Simulation summary

r2SCAN+rVV10 predicts that hexagonal GaIn$_{3}$N$_{4}$ in P6$_{3}$mc, no. 186 has a mass per unit volume of 6.82 g/cc, a decomposition energy (negative if stable) of 21 meV/atom and a cohesive energy of the solid of 4.04 eV atom⁻¹. r2SCAN meta-GGA predicts that the (10-11) surface of Cu3MoAsSe3 in R3m has a surface energy σ of 0.53 J/m^2. r2SCAN+U predicts that calcium vanadate apatite Ca$_{5}$V$_{3}$O$_{13}$H in P6$_{3}$, no. 173 (spin polarization neglected) has a volume per atom of 13.2 A^3/atom. r2SCAN+rVV10 gives orthorhombic NiBeF$_{6}$ in Pbca, no. 61 a shear modulus of 21 GPa and a Young modulus of 53 GPa. r2SCAN meta-GGA gives cubic AlRu$_{2}$Sc (100) in Fm-3m, no. 225 a surface energy σ of 2.16 J/m^2. r2SCAN meta-GGA gives BaSrSc6Ti2Os6Sb2 in P4mm a mass per unit volume of 8.60 g/cc, a decomposition energy (negative if stable) of 6 meV/atom, a cohesive energy of the solid of 5.79 eV atom⁻¹ and a DOS(E$_{F}$) of 0.48 per eV per atom. HSE06 hybrid DFT gives K2ZnZrSeS3 in Cm a theoretical minimum direct energy gap of 1.30 eV and a theoretical E$_{g}$ (with SOC) of 1.29 eV. r2SCAN meta-GGA gives trigonal GeSiO$_{4}$ in P3$_{1}$21, no. 152 a mass per unit volume of 3.50 g/cc, a decomposition energy (negative if stable) of 41 meV/atom and a cohesive energy of the solid of 5.70 eV atom⁻¹. r2SCAN meta-GGA gives trigonal BiSrSbO$_{6}$ (0001) in P312, no. 149 (remark: perhaps lowered by a distortion) a surface energy σ of 1.62 J/m^2. r2SCAN meta-GGA predicts that monoclinic Sn$_{6}$Ni$_{6}$Li$_{5}$Na (103) in P2$_{1}$/m, no. 11 (spin polarization neglected) has a work function Φ of 3.56 eV. r2SCAN+rVV10 gives orthorhombic BaTeCl (311) in Cmce, no. 64 an ionisation energy I at the semilocal level of 4.12 eV and a semilocal electron affinity χ = E$_{vac}$ − E$_{C}$ of 3.03 eV. HSE06 hybrid DFT predicts that rhombohedral ThAlY$_{3}$Ge$_{3}$O$_{14}$ in R-3m, no. 166 has a theoretical E$_{g}$ of 5.33 eV. r2SCAN meta-GGA gives orthorhombic Ga$_{2}$ZnGeAsP$_{3}$ in P2$_{1}$2$_{1}$2$_{1}$, no. 19 a static dielectric constant for point-charge screening of 12.3. r2SCAN meta-GGA gives monoclinic Bi$_{4}$O$_{5}$F$_{2}$ in P2$_{1}$, no. 4 a high-frequency dielectric constant ε$_{∞}$ (r2SCAN) of 4.23. the study of adsorption in HSE06+D4 (starting from r2SCAN's structures) gives orthorhombic AlNdCaO$_{4}$ (010) in Cmcm, no. 63 an energy change on oxygen adsorption using the HSE06 hybrid functional with Grimme's D4 dispersion of 2.39 eV, a H$_{2}$O adsorption energy (HSE06+D4) of -1.05 eV and a difference in adsorption energies (O minus H$_{2}$O) at the HSE06-D4 level of 3.43 eV. Experimentally, CrN (Fm-3m) has a formation enthalpy of -123.1 kJ/mol (298 K). r2SCAN meta-GGA gives cubic CrN a ΔE$_{f}$ of -0.86 eV atom⁻¹. r2SCAN+rVV10 predicts that monoclinic GaCsTe$_{2}$ (130) in C2/c, no. 15 has a surface energy σ of 0.21 J/m^2. r2SCAN meta-GGA gives tetragonal HgMgAgTlS$_{4}$ in I-4, no. 82 a volume per atom of 24.9 A^3/atom. r2SCAN meta-GGA gives Ti2Si in P6222 a ΔE$_{f}$ of -0.69 eV atom⁻¹. r2SCAN meta-GGA gives a neutral vacancy on the carbon sublattice in monoclinic Nb$_{3}$Ta$_{5}$C$_{4}$ in Pm, no. 6 (C-rich limit) a defect formation energy of 3.32 eV. r2SCAN meta-GGA gives cubic AlGa$_{3}$Ni$_{3}$ in Ia-3d, no. 230 a bulk modulus B$_{0}$ of 156 GPa. r2SCAN meta-GGA predicts that cubic Os$_{4}$Pr$_{3}$Ge$_{13}$ (111) in Pm-3n, no. 223 has a surface energy σ of 1.33 J/m^2. r2SCAN+rVV10 gives monoclinic ScMg$_{2}$SbN$_{4}$ in P2/c, no. 13 a ΔE$_{f}$ of -0.99 eV atom⁻¹. r2SCAN+U gives MnAs2O4 in P21/c a mass per unit volume of 4.10 g/cc. r2SCAN meta-GGA predicts that a neutral N vacancy in Ti4MoN4 in I4/m has a vacancy-induced change in total magnetic moment of 0.00 μB. r2SCAN meta-GGA predicts that triclinic Ga$_{4}$MgLi$_{2}$Te$_{8}$ (011) in P1, no. 1 has a surface energy σ of 0.36 J/m^2. r2SCAN+U+rVV10 gives monoclinic Ga$_{3}$CuO$_{5}$ in C2/m, no. 12 a total magnetic moment per atom of 0.00 Bohr magnetons per atom. a learned potential, on slabs that it relaxed and DFT didn't gives Hf2MnHg2 in I4/mmm an area-weighted surface energy of the Wulff shape (MLIP-relaxed slabs, no DFT relaxation) of 1.36 J/m^2, an area fraction of the dominant facet family in the Wulff shape (MLIP-relaxed slabs, no DFT relaxation) of 34 %, an equilibrium morphology flatness from MLFF-optimised slabs without DFT re-optimisation of 1.57, an elongation of the Wulff polyhedron based on surface slabs relaxed by a machine-learned force field instead of DFT of 1 and a Wulff shape sphericity (MLIP-relaxed slabs, no DFT relaxation) of 0.91. r2SCAN meta-GGA gives the (0001) surface of Mg4Pd5Sb4 in R3m (remark: on the Mg side of (0001), nearest to Pd) a dissociative adsorption barrier of gas-phase H$_{2}$ (r2SCAN) of 0.27 eV, a dissociative chemisorption energy of H$_{2}$ with fragments on neighbouring sites at the r²SCAN level of -0.02 eV and a r²SCAN transition state energy for dissociative chemisorption of H$_{2}$ of 0.27 eV. r2SCAN+rVV10 gives the (100) surface of CeNi3 in Pmma (no spin) a surface energy σ of 1.90 J/m^2. revTPSS predicts that Cu3Cd2Ge in P4132 has a volume per atom of 14.7 A^3/atom. HSE06 hybrid DFT gives trigonal Cd$_{3}$Bi$_{2}$I$_{12}$ in P-31m, no. 162 a theoretical minimum direct energy gap of 3.27 eV.